compound & symmetry & theory & VB spin splitting [meV] & valence-band spin-splitting coefficient α [eV Å] & conduction-band spin splitting Δ$_c$ [meV] & conduction-band spin-splitting coefficient α [eV Å] \\
\hline
InAlWO6 & P-31c & r2SCAN + spin-orbit coupling & 0.00 & 0.00 & 0.00 & 0.00 \\
AcBeH5 & R-3c & r2SCAN + spin-orbit coupling & 0.00 & 0.00 & 0.00 & 0.00 \\
Sr2SnS4 & Cmmm & r2SCAN + spin-orbit coupling & 0.00 & 0.00 & 0.00 & 0.00 \\
C$_{12}$H$_{16}$N$_6$O$_{20}$Zn & P$\bar{1}$ & r2SCAN + spin-orbit coupling & 0.00 & 0.00 & 0.00 & 0.00 \\